InGa7PSb7 [Cm, no. 8], V(Sb)^{×} (site 3 of 7), 32-atom supercell, referenced to the pure elements; DFT-PBEsol (remark: doubtful: it relaxed to a cell whose proportions differ from the given one's by over 8%); defect formation energy: 2.4 eV
Sr2CaSbBr3 [P4/mmm, no. 123]; TASK; calculated maximum gap around the Fermi energy: 2.685 eV; calculated occupied-unoccupied gap: 2.685 eV
NaLiTe [P-62m], Bi substituting for Te (next to 6 Li and 3 Na), 11.1% Bi; DFT-r2SCAN; lattice parameter a: 7.463 Å; c: 4.621 Å; mean distance between the dopant and its 9 nearest neighbours: 3.085 Å; volumetric strain based on volume per atom: 0.709 %
In4Ga3Sb7 [Cm], neutral Ga vacancy (site 1 of 3), 42-atom cell, from the pure elements; DFT (LDA) (remark: doubtful: it includes the strain energy of another functional's geometry); defect formation energy: 2.5 eV
AuGaTe2 [Ibam, no. 72], isolated sheet, 1-layer; r²SCAN+D3(BJ); cleavage energy: 0.4 J/m²
Ti4N3 [I4/mmm, no. 139], (100) face, slab thickness = 4.2 Å; DFT-PBEsol; surface energy γ: 1.7 J/m²
NaAuO2 [Cmcm], (100) surface, 7.2 Å film; DFT-HSE06; calculated minimum direct band gap: 3.261 eV
Sc3Ni7P4 [C2/m, no. 12], Pt(Ni) (site 2 of 4), site fraction 1/14; DFT (LDA); D(E) averaged from about 0.4 eV below to about 0.4 eV above EF: 0.596 states/eV per atom
Nb3VRh4In2 [Amm2, no. 38]; HISS; average volume per atom: 16 A^3/atom
MgCd3STe3 [R3m, no. 160], (11-20) face, slab thickness = 4.5 Å; DFT-PBEsol; electron affinity (EA): 3.5 eV
Ca2Pd6Sb [C2/m, no. 12], (110) face, slab thickness = 9.7 Å; DFT (LDA); vacuum work function: 3.2 eV
NaPdPS4 [Fmmm, no. 69], V(S)^{×}, 28-atom supercell, referenced to the pure elements; DFT-PBEsol; defect formation energy: 1.7 eV